According to DFT (r2SCAN), Hg incorporated on the Cd sublattice (Hg_Cd) (site 2 of 2) in Mg2CdZnS4 [P3m1, no. 156] (1 of 6 replaced) has a calculated widest gap near the Fermi level of 2.005 eV and a calculated gap between filled and empty levels of 2.005 eV.

According to SOGGA, In incorporated on the Ir sublattice (In_Ir) in IrNi7 [Fm-3m, no. 225] (1 of 4 replaced) (remark: doubtful: it includes the strain energy of another functional's geometry) has a substitution energy of -0.2 eV.

According to hybrid DFT (HSE06), Sc2GaAl5N8 [Cm] has a calculated widest gap near the Fermi level of 4.725 eV and a calculated gap between filled and empty levels of 4.725 eV.

According to DFT-PBEsol, Cd incorporated on the Ta sublattice (Cd_Ta) in L12 TaRh3 (1 of 8 replaced) (remark: doubtful) has a substitution energy of 2.7 eV.